Calculated properties

formula & system & functional & remark & drop in κ$_{lat}$ at T = 300 K [%] & defect-induced thermal resistivity at 300 K [m K/kW] \\
\hline
wurtzite InN & Sn$_{\mathrm{In}}$, defect charge +1, conc. 1E20 cm-3, w/o free-carrier scattering, directional avg. & HSE06 (partly with r2SCAN force constants) + T-matrix and Boltzmann transport & the same calculation in r2SCAN missed its lab check on dopants that give free carriers; the defect's scattering is probably a little low & 18 & 1.7 \\